DFT results

We ran PET-OMAD-S (machine-learned potential) on ordered Li₃P₀.₅As₀.₅ [P4/mmm, #123] and found that its G_VRH is 15.74 GPa, its E_VRH is 41.23 GPa, its single-crystal elastic constant C11 is 55.27 GPa, its single-crystal elastic constant C12 is 29.45 GPa, its single-crystal elastic constant C13 is 26.27 GPa and its single-crystal elastic constant C33 is 50.61 GPa. When A-site-ordered spinel Cr₄InCuS₈ is calculated with PBE (remark: doubtful), the mean density of states in a window of roughly ±0.4 eV centred on EF is 0.091 states/eV per atom and the spin polarization P close to the Fermi level is 45.79 %. When ordered Ba₀.₅Ca₀.₅TiO₃ [Fm3̄m, #225] ((111) biaxial strain, ε = -0.75%) is calculated with r²SCAN+SOC (remark: doubtful: the result may have an error that comes from the set-up or the analysis), the harmonic mean of the directional hole effective masses is 1.185 m0. When CuSiO3 [R32] is calculated with LDA+U, the magnetic moment per atom is 0.20 μ_B/atom. We ran PBE on trigonal Te (uniaxially strained by +3.6% along [0001]) and found that its cell length a is 4.430 Å, its c-axis lattice parameter is 6.186 Å, its ρ is 6.045 g cm⁻³, its average nearest-neighbor distance ⟨dNN⟩ is 2.907 Å, its shortest bond length from Te to its first coordination sphere is 2.907 Å and its distance from tellurium to the furthest atom in its first coordination sphere is 2.907 Å. When unstrained Te (A8, P3121) is measured, a = 4.456, c = 5.927 Å (298 K). When unstrained Te (hexagonal-rhombohedral, P3121) is measured, the density is 6.24 g/cm³ (293 K). When C15b Laves phase SnCu₄Mg is calculated with LDA, the computed band gap is 0.00 eV. We ran r²SCAN on molybdenum aluminum carbide (Mo₄AlC₃) [P6₃/mmc, #194] and found that its enthalpy of formation is -0.04 eV per atom. We ran PBEsol+U on magnesium cobalt oxide (MgCo₇O₈) [P3m1, #156] (uniaxially strained by -0.75% along [0001]) (remark: not the ground state) and found that its largest local magnetic moment (spin contribution) is 2.744 μB. We ran rev-vdW-DF2 on lead mercury sulfide (PbHgS₂) [R3m, #160] and found that its average volume per atom is 27.2 Å³/atom. When SnGe₂SeTe₂ [P3m1, #156] ((0001) biaxial strain, ε = -1.5%) is calculated with LDA, the computed band gap is 0.23 eV. We ran SevenNet-0 (machine-learned potential) on ZrMo3N4 [P-3m1] and found that its enthalpy of formation is -0.67 eV per atom. When Sc2InGaN4 [P21/m] (-2.4% biaxial strain in the (001) plane, other dimensions held) is calculated with PBE0, the computed Eg^dir is 3.263 eV. We ran LDA on GeSiO4 [P2] (on the lattice of SnSiO4) and found that its harmonic mean of the directional hole effective masses is 3.215 m0. When CoZnSiO4 [Imma] is calculated with PET-OMat-S (machine-learned potential) (remark: without LO-TO splitting), the maximum zone-center phonon frequency (no LO-TO splitting) is 719 cm⁻¹. We ran PBEsol on tin hafnium oxide (SnHfO₃) [Pm3̄m, #221] (pressure: 12 GPa) (remark: without LO-TO splitting) and found that its maximum zone-center phonon frequency (no LO-TO splitting) is 681 cm⁻¹. We ran LDA on the Mn-Ir-In compound MnIrIn₂ [Fm3̄m, #225] (pressure: 3 GPa) (remark: doubtful) and found that its mean density of states in a window of roughly ±0.2 eV centred on EF is 0.913 states/eV per atom and its spin polarization P close to the Fermi level is -48.81 %.